Compound, Symmetry, Case, Method, Remark, Result
amorphous indium titanium oxide (In:Ti = 5:1 in atomic ratio) with interstitial hydrogen, -, "EF at the CBM, referenced to ½H2", r2SCAN, "a learned potential made the glass; not checked against measurements; single trapped electrons weren't searched, and may be lower in hybrids; some of its traps are shallow in r2SCAN, and may ionise in a larger cell", "standard deviation of the formation energy over sites, charge state -1 0.44 eV"
amorphous HfO2 with a surface OH density of 6.7 nm⁻², -, "C atom (bonded to 3 H and N; one of 2 alike) of intact adsorbed SiH3(NMe2), at a coverage of 0.84/nm²", r2SCAN+rVV10, "one small patch, and a learned potential made the glass", minimum C–H bond length 1.09 Å; length of the longest carbon–hydrogen bond 1.10 Å; interatomic distance between bonded C and N atoms 1.48 Å; height above the topmost non-hydrogen atom of the adsorbate-free surface -0.1 Å
individual titanium atom adsorbed on the (110) surface of molybdenum under an equibiaxial compressive strain of 3%, -, -, transition-state theory on r2SCAN+rVV10, not checked against measurements, k_hop per path along the easiest direction (T = 25 °C) 3.3e+06 s⁻¹; k_hop per path along the easiest direction (T = 100 °C) 5.3e+07 s⁻¹; k_hop per path along the easiest direction (T = 250 °C) 1.3e+09 s⁻¹; k_hop per path along the easiest direction (T = 400 °C) 7.2e+09 s⁻¹
bulk diffusion of B in Ru, -, -, r2SCAN, this method missed its lab check, energy of B in the substitutional position above its ground-state configuration there 1.07 eV; energy of interstitial B above the most favourable B configuration there 0.00 eV
reaction Si3H8* → SiH3SiH2* + SiH3* on Si-terminated IrSi(011) (axes b < a < c) precovered with 8.9 Cl per nm², -, lateral cell area: 1.57 nm², rev-vdW-DF2, not checked against measurements, ΔrE for separately adsorbed species -2.19 eV
wurtzite AlN, P63mc, "Pd on Al's site, charge 0, spin 3/2, about C3v symmetry, nucleus: Al with 4 N at 1.88 to 1.89 Å, 3.11 Å from the atom with the most spin, mean of 3 alike", HSE06, the isotropic part lacks core polarization, principal ²⁷Al hyperfine coupling of smallest magnitude -0.37 MHz; principal ²⁷Al hyperfine coupling of second-largest magnitude -1.43 MHz; largest-magnitude principal value of the ²⁷Al hyperfine tensor -2.05 MHz
low-cristobalite SiO2 (101) facet terminated by single silanols at 4.9/nm², -, "N atom (in a molecule with no bond to the surface; bonded to 2 C and W; accepting an H bond from O; one of 2 alike) of intact adsorbed W(NtBu)2(NMe2)2, at a coverage of 0.61/nm²", r2SCAN on r2SCAN+rVV10 geometries, -, Bader effective charge of nitrogen in the ground state -1.26 e; atoms-in-molecules (AIM) charge on N with the core vacancy present and its charge counted -1.19 e; gain in QTAIM electron population of the adsorbate due to the core hole (exaggerates the charge transfer) 0.09; range of initial-state N 1s core-level shifts among like atoms (max − min) 0.09 eV
amorphous In-Zn oxide (In:Zn = 1:5), -, "O atom (bonded to 1 In and 3 Zn; 2.13 Å from the defect) at an O vacancy with one H 4.0 Å away (charge -1; as H on metal; the missing O was bonded to 4 Zn; the metals nearest to the vacant site are In at 1.9 Å, Zn at 2.0 Å, Zn at 2.0 Å, Zn at 2.0 Å and In at 3.2 Å)", LAK on r2SCAN geometries, "such values missed their lab check; a learned potential made the glass; it may ionize in a larger cell; metals trap two of the electrons, and in HSE06 such forms are almost never as stable as charge +1", oxygen-17 quadrupolar coupling C_Q 1.86 MHz
protolytic cleavage of a ligand from MoI4 by (CH3)3CNH2 yielding Mo((CH3)3CNH)I3 and HI in the gas phase, -, -, PBE0-D3(BJ)//ωB97X-D3(BJ), the same calculation in ωB97M-V missed its lab check on transition metals' reaction enthalpies, ΔrH(298 K) 22.1 kJ/mol
gas-phase dissociation SeCl(OtBu) → Se(OtBu) + Cl, -, -, r2SCAN-D4//ωB97X-D3(BJ), not checked against measurements, ΔE_diss(0 K) 2.68 eV
isolated Pt adatom at the B-type step (triangular microfacet) on Au(111), -, -, PBEsol, "the same calculation in r2SCAN+rVV10 missed its lab check on metal adatoms; the adatom is metastable, as it's lower once it enters or rearranges the surface", "Ead at the lower side of the step edge (isolated-atom reference, negative = stable) -5.274 eV"
(110) MgF2, -, "reaction Mg* + F* + CF3COOH(g) → Mg(CF3COO)* + HF(g) at a top Mg atom (originally bonded to 5 F), A = 1.58 nm² per surface cell", r2SCAN+rVV10, not checked against measurements, reaction energy for uptake of the ligand -0.46 eV
W(CO)6 adsorbed at a hydroxylated wurtzite ZnO(0001) surface bearing 5.6 OH in bridging sites per nm², -, "intact molecule, surface coverage 0.92 nm^-2", r2SCAN+rVV10, the slab has an unscreened polarization field; a bond of the surface opens, net QTAIM charge of the adsorbate -0.29 e; E_vac(after adsorption) − E_vac(before adsorption) 2.27 eV
a-InGaZnO (In:Ga:Zn = 3:1:1), -, "O atom (bonded to 3 In and 1 Ga; to 2 In and 1 Ga without the defect; 2.40 Å from the defect) at interstitial H (charge -1; as a hydroxyl; nearest metals Ga at 2.4 Å, Ga at 2.4 Å, In at 3.0 Å, In at 3.0 Å and Zn at 3.3 Å)", LAK on r2SCAN geometries, "such values missed their lab check; a learned potential made the glass; metals trap two of the electrons, and in HSE06 such forms are almost never as stable as charge +1; includes a lasting rearrangement of the glass", oxygen-17 quadrupolar coupling C_Q 2.85 MHz
Ge–Ge bond-breaking reaction between water and GeH(GeH3)(OH)-GeH3 (a cluster representing germanium) under aqueous conditions with H3PO4 as the assisting species, -, "with 3 extra water molecules treated explicitly, 1 mol L⁻¹ etchant, direct pathway involving no adduct", ωB97M-V/SMD//B3LYP-D4, this method missed its lab check, "electronic energy change on forming the reactant complex from the isolated reactants -42.8 kJ/mol; electronic energy of the first transition state relative to the separated reactants (Ge-O forms, Ge-Ge breaks and H transfer) 95.1 kJ/mol; electronic energy of the intermediate (bond cleaved, new group on the center) relative to the separated reactants 83.9 kJ/mol; TS2 electronic energy (H transfer, vs. free reactants) 86.5 kJ/mol; electronic energy ΔE of the product complex referenced to the free reactants -33.2 kJ/mol"
neutral loss of CO on electron ionization of gaseous LaCl3(CO) (products: LaCl3⁺ + CO + 2 e⁻), -, -, ωB97M-V//ωB97X-D3(BJ), not checked against measurements, thermochemical reaction threshold ΔE(0 K) 10.58 eV
wurtzite AlN:Zr with 6.25% cation-site substitution and 2.08% of cation sites vacant for charge compensation, -, "(0001)-oriented film at 0% epitaxial strain, biaxial, one Al44Zr3N48 special quasirandom structure, uniform switching through the hexagonal layered (h-BN-type) phase", r2SCAN+rVV10, this method missed its lab check; real films switch at far lower fields, "theoretical intrinsic coercivity from the steepest slope of the polarization-reversal path, forward 31.0 MV/cm; intrinsic coercive field from the maximum slope of the switching path, backward 31.1 MV/cm"
a single Sn adatom on Cu(111), -, -, transition-state theory on PBEsol with r2SCAN+rVV10's prefactor, "the same calculation in r2SCAN+rVV10 missed its lab check on barriers; only a scale, as the barrier is under 3 kT", k_hop per path along the easiest direction (T = 25 °C) 1.9e+11 s⁻¹; k_hop per path along the easiest direction (T = 100 °C) 2.7e+11 s⁻¹; k_hop per path along the easiest direction (T = 250 °C) 4.2e+11 s⁻¹; k_hop per path along the easiest direction (T = 400 °C) 5.2e+11 s⁻¹
clean 2×1-reconstructed Si(001) surface, -, "band of the wag of GeH2 bonded to Ge (one mode per cell) at the reacting site after the step Ge2H6(g) → Ge2H5* + H* (at neighbouring atoms of two dimers in one row (bare Si and bare Ge)), A_cell = 2.4 nm²", PBEsol, not checked against measurements; the product may have lower forms, out-of-plane IR intensity per cell 14 km/mol
"reaction Si(SiH3)F2-SiH3 + H2O (Si-Si cleavage, aqueous, Si cluster model)", -, "alternative associative route rather than the lowest found, in neat water with 4 additional explicit waters", ωB97M-V/SMD//B3LYP-D4, this method missed its lab check, Δ‡G at 25 °C (greatest increase from the reactants or any preceding local minimum) 81.4 kJ/mol
underdense amorphous InGaZnO4 of density 4.75 g/cm³, -, "O atom (bonded to 1 In, 1 Ga and 1 Zn; 3.04 Å from the defect) at an O vacancy holding one H (charge -1; as H on metal; the missing O was bonded to 2 In, 1 Ga and 1 Zn; nearest metals In at 1.7 Å, Ga at 2.0 Å, In at 2.4 Å, Zn at 2.7 Å and Zn at 3.4 Å)", LAK on r2SCAN geometries, "such values missed their lab check; a learned potential made the glass; it may ionize in a larger cell; metals trap two of the electrons, and in HSE06 such forms are almost never as stable as charge +1", oxygen-17 quadrupolar coupling C_Q 5.41 MHz
rhodium aluminide (RhAl), No. 221, "Y diffusion via vacancies, substitutional on the Al site, paired with V_Al", optB86b-vdW on r2SCAN geometries, the same calculation in r2SCAN missed its lab check; an upper bound, activation energy of diffusion at a fixed vacancy concentration 1.74 eV
BiSbTe3, P2/m, "C on Bi's site, an ordered alloy, in the growth that favours it most, with chemical potentials relative to the elements of 0 eV for C and -0.67 eV for Bi", r2SCAN+rVV10 with HSE06 band edges, an unsure finite-size correction; not checked against measurements, "formation energy (charge +1, Fermi level at VBM) 3.72 eV; formation energy (charge 0, Fermi level at VBM) 3.98 eV; formation energy (charge -1, Fermi level at VBM) 4.41 eV; midgap formation energy 3.98 eV"
Ni_Co at the Si-terminated CoSi2(111)/β-Si3N4(0001) coincidence interface, -, "most favorable segregation site, 1 solute per 0.49 nm², supercell with 4:1 surface cells, rotation angle 0°, in-plane strains in Si3N4 of -1.2% and -1.2%", r2SCAN, "an idealized interface, with no sites tried inside the Si3N4", shortest Ni-Si distance from the solute 2.29 Å; Bader charge of solute Ni -0.81 e; V_Vor(Ni solute) 12.7 Å^3
subsurface interstitial S under the Al-terminated γ-TiAl(110) surface, -, "indices of the four-atom cell, 1.5 S atoms/nm², most stable site up to 2.15 Å deep", rev-vdW-DF2, "metastable, as a structure with a displaced host atom lies lower", maximum host-atom displacement 0.58 Å; host-lattice distortion energy E_dist 1.86 eV
bilayer of boron phosphide on WSSe (S-W-Se from the bottom) in AbA Ab stacking, -, "registry given bottom first, anions in caps, strained to a shared lattice constant a", HSE06-D3(BJ) on r2SCAN+rVV10 geometries, "not checked against measurements; sensitive to the layer spacing, which this method didn't relax", E − E(AbA Bc) 72.37 meV per unit cell
wurtzite gallium(III) nitride, -, "P–F defect pair (P(N)–F(i)), M_tot = 0 μ_B at q = +3, M_tot = 1 μ_B at q = +2, metastable state at q = +2", HSE06 + one-dimensional multiphonon theory, "it has rearranged away from the named sites; one charge is never the lowest (negative U); from an extrapolated curve; near or past the s-wave limit, so it only shows fast capture; such values missed their lab check badly, and real capture can be far faster", "direct multiphonon electron capture cross-section at room temperature, charge state +3 7.4e-12 cm²; direct multiphonon electron capture cross-section at 150 K, charge state +3 1.8e-11 cm²; direct multiphonon electron capture cross-section at 450 K, charge state +3 4.3e-12 cm²; electron trapping coefficient at room temperature via direct multiphonon emission, trap charge state +3 prior to capture 0.00019 cm³/s; apparent activation energy for thermally activated electron capture, from σn(T) near 300 K, capture at charge +3 -0.03 eV"
reaction of Al(C2H5)2(OH) with H2O to form Al(C2H5)(OH)2 and C2H6 in the gas phase, -, -, PBE0-D3(BJ)//ωB97X-D3(BJ), -, ΔrH(298 K) -143.7 kJ/mol
amorphous In-Ga oxide (In:Ga = 1:2), -, "Ga atom (bonded to 4 O; 2.87 Å from the defect) at interstitial H (charge -1; as a hydroxyl; nearest metals Ga at 2.4 Å, In at 2.8 Å, Ga at 2.9 Å, Ga at 3.1 Å and Ga at 3.4 Å)", HSE06 on r2SCAN geometries, "such values missed their lab check; a learned potential made the glass; metals trap two of the electrons, and in HSE06 such forms are almost never as stable as charge +1", ⁷¹Ga NMR quadrupolar coupling parameter C_Q -22.5 MHz
amorphous In-Ga oxide (In:Ga = 1:1), -, "O atom (bonded to 3 In; 3.13 Å from the defect) at an O vacancy (charge 0; the missing O was bonded to 2 In and 2 Ga; nearest metals In at 2.0 Å, Ga at 2.0 Å, Ga at 2.4 Å, In at 2.9 Å and In at 3.4 Å)", LAK on r2SCAN geometries, such values missed their lab check; a learned potential made the glass, oxygen-17 quadrupolar coupling C_Q 4.08 MHz
boron nitride (BN), No. 216, "C–vacancy defect pair (CB–VN), defect charge +1, point group C3v", RPBE at r2SCAN's lattice, -, average distance between the defect C atom and 3 neighboring N atoms 1.480 Å
clean hexagonal La2O3(0001), -, "ordered monolayer of the sulfonic acid C4H10O3S (R-SO3H → RSO3* + H*, R = butyl, H* on a surface anion), coverage 3.74 molecules nm⁻², 2 per surface cell", BEEF-vdW on rev-vdW-DF2 geometries, this kind of calculation missed its lab check; such changes were mostly too negative; includes a rearrangement of the surface, "work function shift ΔΦ on coating (vacuum-level step, excluding band bending) -0.60 eV"